Computed values

| Crystal | Theory | net Bader charge of the adsorbate [e] | Adsorption-induced work function shift Δφ for a surface area of 0.9 nm² per adsorbate [eV] | Harmonic ν_max of the adsorbate [1/cm] |
|---|---|---|---|---|
| CHCCHCHCHC adsorbed on the Cu(111) surface | rev-vdW-DF2 | -1.11 | -0.72 | 3074 |